Simulation summary

iridium (space group Fm3̄m), brittle cleavage along a (111) sheet of Li solutes occupying Ir lattice sites, lithium sheet concentration 3.91/nm², equivalent to 1 in every 4 primitive planar cells, neutral supercell, split at an interlayer distance of 2.22 Å / PBEsol on rescaled r2SCAN geometries (remark: the same calculation in r2SCAN missed its lab check) / change in the relaxed work of separation per Li atom (its segregation energy from the crystal to the new surface, negative if it embrittles) -0.07 eV / relative change in the relaxed work of separation (from the pure crystal's) -0.9 %